Crystal  Symmetry  Functional  Remark  Result
Al2InZr2  P4/mbm, #127  r2SCAN  -  unscreened plasma energy of free electrons 2.84 eV; least unscreened plasma energy over polarisations 2.63 eV; lowest plasmon 14.86 eV; sunlight absorbed by an opaque piece 47 %; daylight through a 10 nm film 23 %; width of hyperbolic range 0.00 eV
CaK2As2O7  P21/c, #14  r2SCAN shifted to the HSE06 gap  -  onset of direct absorption at 1 per μm 6.17 eV; theoretical onset above band gap 0.41 eV; onset of direct absorption at 10 per μm 6.80 eV; direct absorption at 589 nm 0.00 per μm; efficiency of an ideal solar cell 0.5 μm thick by direct absorption 0.0 %
Au2HoSi2  I4/mmm, #139  r2SCAN  -  energy of formation -0.6 eV per atom
GaAu3Sr2  Fmmm, #69  r2SCAN  -  unscreened plasma energy of free electrons 4.29 eV; least unscreened plasma energy over polarisations 3.49 eV; lowest plasmon 8.03 eV; plasmonic quality −ε1/ε2 at 633 nm 0.64; sunlight absorbed by an opaque piece 37 %; daylight through a 10 nm film 39 %
Ga3Ir5  Cmmm, #65  r2SCAN  -  interband ε2 (0.5 eV) 115; interband ε2 (0.75 eV) 55; interband ε2 (1 eV) 39; interband ε2 (1.25 eV) 37; interband ε2 (1.5 eV) 25; interband ε2 (2 eV) 20
FeBa2S3  Pnma, #62  r2SCAN+rVV10 shifted to the HSE06 gap  -  refractive index at 589 nm (along a) 2.39; refractive index at 589 nm (along b) 2.37; refractive index at 589 nm (along c) 2.30
Au6MnZr  C2/m, #12  r2SCAN  -  elastic constant (C11) 206 GPa; elastic constant (C12) 137 GPa; elastic constant (C13) 105 GPa; elastic constant (C22) 176 GPa; elastic constant (C23) 126 GPa; elastic constant (C33) 212 GPa
Mg5In4Al  P4/mmm  r2SCAN  -  nearest neighbours (Mg–Al) 2.93 Å; nearest neighbours (Mg–In) 3.06 Å
Sr2CaMoO6  P21/c  r2SCAN  -  mean Bader charge (Sr) 1.63 e; mean Bader charge (Ca) 1.57 e; mean Bader charge (Mo) 2.89 e; mean Bader charge (O) -1.29 e
K2Cu2HgCl6  C2/m  r2SCAN+rVV10  -  energy of formation -1.3 eV per atom
NiRhIn2  P4/mmm  r2SCAN  -  absorption of a small sphere in water (400 to 700 nm) 22 μm²/μm³; absorption of a small sphere in water (700 to 1350 nm) 8.7 μm²/μm³
TmNiIn  P-62m  r2SCAN  -  plasma frequency 3.86 eV; rms Fermi velocity 3.65 ×10⁵ m/s; resistivity times mean free path 14.1 ×10⁻¹⁶ Ω m²; lowest plasma frequency 3.09 eV; highest plasma frequency 5.07 eV; resistivity times mean free path along best axis 8.75 ×10⁻¹⁶ Ω m²
Al5Au7Y  Imm2, #44  r2SCAN  -  elastic constant (C44) 40.7 GPa; elastic constant (C55) 24.0 GPa; elastic constant (C66) 35.1 GPa
TaSrO2N  Pc, #7  r2SCAN  -  hole mass (at 25° from [101]) 0.77 m_e; hole mass (along b) 2.3 m_e; hole mass (at 10° from [10−1]) 5.6 m_e
GaCuTeS  Cc, #9  r2SCAN  -  elastic constant (C46) -0.6 GPa
TiHfO4  I41md, #109  r2SCAN  -  quadrupole coupling size (Ti) 20.5 MHz; highest NQR line (Ti) 4.17 MHz
Ni3Hf4As8  P-4m2, #115  r2SCAN  -  permittivity at 633 nm (ε1) -2.6; permittivity at 633 nm (ε2) 21
Pd9Mg2Ca  P4/mmm, #123  r2SCAN  -  permittivity at 633 nm (ε1) -3.2; permittivity at 633 nm (ε2) 16
MnBiO4  P2/c, #13  HSE06  -  theoretical least direct gap 1.27 eV; theoretical band gap with spin-orbit coupling 1.22 eV
Mn3Rh  I4/mmm  r2SCAN  -  net moment 0.1 μB per atom
C14H11BrO2S  P21, #4  r2SCAN+rVV10  -  distance to the next valence band 0.00 eV
ZnAuSr2N  P21/m, #11  r2SCAN  -  electrons per atom (filled shells, Au 5d) 9.8; band centre from the Fermi level (filled shells, Au 5d) -4.64 eV; electrons per atom (filled shells, Zn 3d) 10; band centre from the Fermi level (filled shells, Zn 3d) -7.44 eV; electrons per atom (filled shells, N 2p) 4.8; band centre from the Fermi level (filled shells, N 2p) -2.34 eV
NbAlCaO5  C2/c, #15  r2SCAN  -  electrons per atom (filled shells, Al 3p) 0.7; band centre from the valence band top (filled shells, Al 3p) -3.00 eV; electrons per atom (filled shells, Nb 4d) 2.5; band centre from the valence band top (filled shells, Nb 4d) -3.56 eV; electrons per atom (filled shells, O 2p) 5.1; band centre from the valence band top (filled shells, O 2p) -1.98 eV
CuAu2  I4/mmm  r2SCAN  -  resistivity times mean free path along worst axis 9.31 ×10⁻¹⁶ Ω m²
Zn2Ga3Sn  Cmcm  r2SCAN  elastically unstable  elastic constant (C44) 10.0 GPa; elastic constant (C55) -6.7 GPa; elastic constant (C66) 5.7 GPa
VSnBaF6  P1, #1  r2SCAN+U  -  energy of formation -3.2 eV per atom
MgFeV(P2O7)2  P1  r2SCAN+U  -  energy of formation -2.5 eV per atom
Pd2NiVAs2  Pmc21, #26  r2SCAN  -  nearest neighbours (Ni–As) 2.31 Å; nearest neighbours (Pd–As) 2.43 Å; nearest neighbours (V–As) 2.54 Å
GaZn5Y6  Cmmm, #65  r2SCAN  -  permittivity at 633 nm (ε1) 3.6; permittivity at 633 nm (ε2) 20
PdAgBaF6  P1, #1  r2SCAN  -  distance to the next valence band of its spin 0.51 eV
AlAsSe3  C2/m, #12  r2SCAN+rVV10  -  elastic constant (C46) 6.4 GPa
Co4Hf3P4  Immm, #71  r2SCAN  -  states at Fermi level with spin-orbit coupling 0.24 per eV per atom; cohesive energy with spin-orbit coupling 5.52 eV/atom